| compound | symmetry | theory | remark | formation energy [eV/atom] | experimental value |
|---|---|---|---|---|---|
| monoclinic MgAg3ZnGa | P2_1/m | PET-OMAD-S (machine-learned potential) | - | -0.10 | - |
| Ag2Cu7 | Immm | DFT (r2SCAN) | - | 0.06 | - |
| orthorhombic Ti2Ni3 | Cmcm | DFT (PBEsol) | - | -0.44 | - |
| cubic Cs2RbScF6 | Fm-3m | SevenNet-0 (machine-learned potential) | - | -3.29 | - |
| Mg2Zn8Se8TeS | C2 | PET-OMAD-S (machine-learned potential) | - | -0.75 | - |
| tetragonal Ir4Al | I4/m | SevenNet-l3i5 (machine-learned potential) | - | -0.29 | - |
| monoclinic Pd4Au2Cu5 | C2/m | OFR2 | doubtful: it includes the strain energy of another functional's geometry | -0.09 | - |
| Y2OS2 | P21/c | SevenNet-0 (machine-learned potential) | - | -2.64 | - |
| orthorhombic RuZnCd5 | Immm | PET-OMat-S (machine-learned potential) | - | 0.07 | - |
| tetragonal La2BiTe | I4_1/amd | optPBE-vdW | - | -1.38 | - |
| monoclinic ZrS2 (zirconium disulphide) | P2_1/m | hybrid DFT (HSE06) | - | -1.72 | ZrS2 (P-3m1): formation enthalpy = -135.3 kcal/mol (298 K) |
| hexagonal Y6NiGe2 | P-62m | DFT (r2SCAN) | - | -0.55 | - |
| tetragonal AlGaTe5 | I-4 | PBEsol+D3(BJ) | - | -0.23 | - |
| orthorhombic FeCo2B | Pnma | MACE-MPA-0 (machine-learned potential) | - | -0.22 | - |
| tetragonal CuZn2Al | I4/mmm | PET-OMAD-S (machine-learned potential) | - | -0.06 | - |
| NiAgSe3 | C2/m | MACE-MPA-0 (machine-learned potential) | - | -0.15 | - |
| orthorhombic ScPtGaAl | Cmc2_1 | DFT (PBEsol) | - | -0.95 | - |
| monoclinic Sb5Se5S2 | C2/m | DFT (LDA) | doubtful: it includes the strain energy of another functional's geometry | -0.22 | - |
| monoclinic TaNbMo10 | C2/m | SOGGA | - | -0.07 | - |
| monoclinic Ba2Mg2Ga | C2/c | SevenNet-0 (machine-learned potential) | - | -0.23 | - |
| tetragonal Ta2NbSi2 | P4/mbm | MS-B86bl | - | -0.54 | - |
| Nb8Se3S | I4mm | r2SCAN+D3(BJ) | - | -0.67 | - |
| monoclinic InAlGa2P3Sb | Pm | DFT (r2SCAN) | - | -0.38 | - |
| monoclinic YTa3N6 | P2_1/m | MACE-MPA-0 (machine-learned potential) | - | -1.21 | - |